First-principles data

With DD-PBE0 on HSE06 geometries, we obtain for Ga on Mg's site next to Sc on Mg's site in MgO (Fm-3m) (charge -1, spin 1/2, about C2v symmetry, nucleus: Mg with 6 O at 2.09 to 2.16 Å, 2.88 Å from the atom with the most spin, mean of 4 alike) (remark: the isotropic part lacks core polarization) a ²⁵Mg isotropic hyperfine coupling constant of -0.96 MHz and an anisotropic ²⁵Mg hyperfine coupling constant b (A∥ = a + 2b) of -0.42 MHz. Calculations on an O atom (bonded to 1 In and 2 Ga; 2.89 Å from the defect) at an O vacancy holding one H (charge -1; as H on metal; the missing O was bonded to 2 In and 1 Ga; nearest metals Zn at 1.6 Å, Ga at 1.7 Å, In at 2.3 Å, In at 2.5 Å and In at 3.7 Å) in amorphous indium gallium zinc oxide with an atomic ratio of In:Ga:Zn = 1:2:1 with DFT (r2SCAN) (remark: not checked against measurements; a learned potential made the glass; metals trap two of the electrons, and in HSE06 such forms are almost never as stable as charge +1; without the cell's charged background, about 0.2 eV higher per unit of positive charge; with the core hole its sign may differ) yield an initial-state contribution to the O 1s binding energy shift from the average over O atoms in the defect-free film of -0.22 eV and an initial-state O 1s core-level shift (CLS) from the same atom's binding energy in the pristine structure of -0.01 eV. With rev-vdW-DF2, we obtain for CH3CH(CH3)OH on F/Ru(0001) at an F precoverage of 11.8 atoms/nm² (1.02 nm² cell) (remark: this method missed its lab check on clean surfaces) an adsorption energy (negative values indicate binding) of -1.56 eV and a coverage-induced change in adsorption energy from the clean surface (positive if weaker) of -0.65 eV. Calculations on the reaction Al(N(CH3)2)I2* → AlI2* + N(CH3)2* on Al/Cu-terminated η2-CuAl(001) (axes b < c < a) with harmonic transition-state theory on rev-vdW-DF2 (remark: this method missed its lab check on barriers; the saddle has no imaginary mode on a rigid slab) yield a log10(kf/s⁻¹) at 200 °C of 4.3, a log10(kf/s⁻¹) at 300 °C of 6.0, a log10(kf/s⁻¹) at 400 °C of 7.1, a log10 of the reverse rate coefficient in s⁻¹ per surface site at 300 °C, for unit coverages of the reacting species of 9.2 and a base-10 logarithm of the reactive sticking coefficient at 300 °C of 0.0.